| Formula | Symmetry | System | Method | Remark | Result | expt. |
|---|---|---|---|---|---|---|
| ordered Mg0.75Zn0.25Te | P-43m | - | r2SCAN+rVV10 | - | equilibrium crystal shape (ECS) elongation 1; flatness of the Wulff construction 1; Wulff area ratio A_{hkl}/A_total for the dominant form 100 %; mean surface energy of the equilibrium morphology 0.455 J m-2; energy of formation for a particle 5 nanometres in size -0.770 eV atom⁻¹; degree of sphericity of the equilibrium crystal habit 0.91 | - |
| double perovskite Ca2CoTaO6 | - | - | r2SCAN+U | - | rigidity modulus 110 GPa; Young's modulus of elasticity 279 GPa | - |
| Zn8Ti7SiN16 | P1 | - | r2SCANh | - | net magnetization 0.00 μB per atom | - |
| ordered Mg0.25Cd0.5Zn0.25S | I-42m | (110) facet | r2SCAN+rVV10 | - | surface formation energy 0.65 J m-2 | - |
| La2ZnTiO6 | P21/c | - | r2SCAN | - | static dielectric constant ε_0 38.7 | static permittivity 28.3 (ceramic, microwave, sol-gel) |
| Zr2Fe3Ge | P63/mmc | - | PBEsol | the magnetic order is undecided | net magnetization 0.66 μB per atom | - |
| Y4GeN3 | P63/mmc | (10-12) facet | r2SCAN | - | WF 2.87 eV | - |
| BiCu4Al3(SO4)8 | C2/m | (20-1) surface | r2SCAN | - | surface formation energy 0.19 J m-2 | - |